Calculated properties

Calculations on potassium gold telluride (KAuTe₅) (Ibam, No. 72) with GGA-PBE yield a theoretical density of 5.216 g/cc, a mean nearest-neighbor separation of 2.843 angstrom, a unit-cell parameter a of 9.739 angstrom, a cell length b of 12.48 angstrom, a c-axis lattice parameter of 18.32 angstrom and a mean Te-site bond distance (CN = 2) of 2.755 angstrom.
Calculations on Ba2FeNbO6 (P4/mmm) (P4/mmm order with 67% unlike pairs) with GGA-PBEsol yield a unit-cell parameter a of 4.037 angstrom, a c-axis lattice parameter of 8.006 angstrom, a theoretical density of 6.610 g/cc and a mean nearest-neighbor separation of 2.156 angstrom.
Calculations on BaPd2PAs (P4mm) (+3% shear strain between [001] and [100]) with PET-OMat-S (machine-learned potential) yield a strain-induced change in total energy of 1.392 meV per atom and a shear stress σs of 0.688 GPa.
With CHGNet 0.3.0 (machine-learned potential), we obtain for CdIn (P-6m2) (remark: without LO-TO splitting) a highest phonon wavenumber at q = 0 (without LO–TO splitting) of 37 cm^-1.
In experiments on unstrained GeS (Pnma), the band gap is 1.6 eV. With GW (G0W0@PBE), we obtain for germanium(II) sulfide (R3m, No. 160) ((0001) in-plane biaxial strain of +1.5%, no out-of-plane cell relaxation) (remark: doubtful: the step to a band edge, which was taken from another method's bands, may not hold here) a calculated bandgap of 0.24 eV.
With SCAN, we obtain for niobium ruthenium nickel silicide (NbRuNiSi₂) (I4̄m2, No. 119) a density of states within about 0.2 eV of the Fermi energy of 0.517 states/eV per atom.
With PET-MAD-S 1.6 (machine-learned potential), we obtain for Ti₃C₂Si (P6₃/mmc, No. 194) an E_form of -0.97 eV/atom.
Experimentally, Mg0.5Zn0.5O (alloy) has a band gap of 4.5 eV (film). With GGA-PBE, we obtain for magnesium zinc oxide (MgZnO₂) (Pmc2₁, No. 26) a calculated bandgap of 2.02 eV.
With GGA-PBEsol, we obtain for yttrium tin nitride (Y₃Sn₆N₁₁) (P4bm, No. 100) a theoretical density of 5.892 g/cc, a mean nearest-neighbor separation of 2.085 angstrom, a unit-cell parameter a of 10.74 angstrom, a c-axis lattice parameter of 5.533 angstrom and a mean Sn-site bond distance (CN = 4) of 2.051 angstrom.
With PW91, we obtain for zirconium titanium oxide (ZrTi₃O₈) (Cm, No. 8) (ε_[100] = +2%, uniaxial) a calculated bandgap of 2.31 eV.
With GGA-PBEsol, we obtain for rhombohedral Sb (R-3m) (+1% biaxial strain in the (0001) plane) a strain-induced change in total energy of 1.887 meV per atom and a half-trace of the in-plane stress tensor (compression negative) of 1.001 GPa.
With GGA-PBEsol, we obtain for Cd4SSe2Te (P3m1) (P3m1 order with 30% unlike pairs) a theoretical density of 5.535 g/cc, a mean nearest-neighbor separation of 2.619 angstrom, a unit-cell parameter a of 4.330 angstrom and a c-axis lattice parameter of 28.34 angstrom.